{"formula": "LiZrNi2H6", "sg": "P4/mmm, No. 123", "xc": "DFT (PBEsol)", "formation energy [eV/atom]": -0.41}
{"formula": "InTaS2", "sg": "P3m1, No. 156", "xc": "r²SCAN+rVV10", "formation energy [eV/atom]": -0.91}
{"formula": "ilmenite-type MgSnO3", "xc": "PBEsol, at 300 K with vibrations", "volume at 300 K with vibrations by PBEsol [Å³ per atom]": 11.49}
{"formula": "Ra2TeF2", "sg": "P-3m1", "xc": "r²SCANh", "theoretical least direct gap [eV]": 2.77, "density [g/cm³]": 6.50, "energy above competing phases [meV/atom]": 86}
{"formula": "CsCdSbTe3", "sg": "Cmcm", "xc": "r²SCAN+rVV10", "formation energy [eV/atom]": -0.62}
{"formula": "LiCuO2", "sg": "C2/m, No. 12", "case": "compare: structure", "xc": "RPBE against the same structure", "energy in RPBE above the lower structure in its try's report [meV per atom]": 12}
{"formula": "LiNiO2", "sg": "P2/c, No. 13", "xc": "r²SCAN+U", "volume [Å³/atom]": 8.4}
{"formula": "HfSiO4", "sg": "I41/amd, No. 141", "xc": "r2SCAN meta-GGA", "density [g/cm³]": 6.97, "energy above competing phases [meV/atom]": -41, "measured": "density = 6.97 g/cm³ (zircon type (hafnon), synthetic)"}
{"formula": "Ca3MgSe4", "sg": "P4/mmm, No. 123", "xc": "HSE06 hybrid DFT", "theoretical band gap [eV]": 2.95}
{"formula": "Rb3GdO3", "sg": "P213, No. 198", "xc": "r2SCAN meta-GGA", "formation energy [eV/atom]": -1.92}
{"formula": "LuBiWO6", "sg": "Pc, No. 7", "xc": "HSE06 hybrid DFT", "theoretical least direct gap [eV]": 4.05, "density [g/cm³]": 9.23, "energy above competing phases [meV/atom]": 20}
{"formula": "Y2Se3", "sg": "Cmmm, No. 65", "xc": "r²SCAN+rVV10", "theoretical band gap [eV]": 0.00}
{"formula": "U3VSb5", "sg": "P63/mcm, No. 193", "xc": "r²SCAN+rVV10", "density [g/cm³]": 10.11, "energy above competing phases [meV/atom]": -56, "cohesive energy [eV/atom]": 4.68, "states at Fermi level [per eV per atom]": 0.59}
{"formula": "La2O2Se", "sg": "P21/m, No. 11", "xc": "DFT (PBE)", "density [g/cm³]": 5.80, "energy above competing phases [meV/atom]": -102, "cohesive energy [eV/atom]": 6.56}
{"formula": "tetragonal perovskite KCrF3", "xc": "a test of r²SCAN+U's magnetic order (no splitting calculated)", "mean altermagnetic splitting in HSE06 [eV]": 0.000}
{"formula": "HgIBr", "sg": "Pmn21, No. 31", "xc": "r²SCAN+rVV10", "density [g/cm³]": 6.34, "energy above competing phases [meV/atom]": 0, "cohesive energy [eV/atom]": 1.66}
{"formula": "CsCl-type MnZn", "xc": "r2SCAN meta-GGA", "density [g/cm³]": 7.09, "cohesive energy [eV/atom]": 2.46, "states at Fermi level [per eV per atom]": 0.38}
{"formula": "Cs2MnPdCl6", "sg": "P4/mmm, No. 123", "xc": "r²SCAN+U", "formation energy [eV/atom]": -1.63}
{"formula": "beta-CoSO4", "xc": "r²SCAN+U+rVV10", "formation energy [eV/atom]": -1.53, "measured": "formation enthalpy = -867.9 kJ/mol (298 K)"}
{"formula": "Ca2PtRhO6", "sg": "P21/c, No. 14", "xc": "r2SCAN meta-GGA", "largest atomic moment [μB]": 0.47, "magnetisation [T]": 0.00, "lead of parallel spins over the best other order [meV per magnetic atom]": -8.5}
{"formula": "CaSiN2", "sg": "I-42d, No. 122", "xc": "DFT (PBE)", "theoretical least direct gap [eV]": 4.13, "measured": "CaSiN2 (orthorhombic, Pbca): optical gap = 4.16 eV (powder, diffuse reflection spectrum)"}
{"formula": "CsBaBiWO6", "sg": "F-43m, No. 216", "xc": "HSE06 hybrid DFT", "theoretical band gap [eV]": 3.31}
{"formula": "BaMn5Sb4", "sg": "I-4m2, No. 119", "xc": "r²SCAN+rVV10", "largest atomic moment [μB]": 4.33, "magnetisation [T]": 0.22, "lead of parallel spins over the best other order [meV per magnetic atom]": -293}
{"formula": "WRe2Ni2Os", "sg": "P21/m", "xc": "r2SCAN meta-GGA", "volume [Å³/atom]": 13.3}